reaction H2* → 2 H* on Mo(110) precovered with 2.3 PhEt per nm², 1.75 nm² cell, PhEt: ethylbenzene by harmonic transition-state theory on RPBE//rev-vdW-DF2 (remark: it may split as it lands) → log10 of the forward rate constant in s⁻¹ at 200 °C 13.0, log10 of the forward rate constant in s⁻¹ at 300 °C 13.1, log10 of the forward rate constant in s⁻¹ at 400 °C 13.1
SiF(CH3)2* → SiFCH3* + CH3* on Ru(0001) by harmonic transition-state theory on optB88-vdW//rev-vdW-DF2 (remark: the same calculation in rev-vdW-DF2 missed its lab check on barriers) → log10 of the forward rate constant in s⁻¹ at 200 °C 10.1, log10 of the forward rate constant in s⁻¹ at 300 °C 10.5, log10 of the forward rate constant in s⁻¹ at 400 °C 10.9, log₁₀(k_−1/s⁻¹), reverse step, per site with θ = 1 for each reacting adsorbate, T = 300 °C 6.8